{"formula": "La2CoSn4", "sg": "Amm2", "xc": "r2SCAN", "formation energy [eV/atom]": -0.62}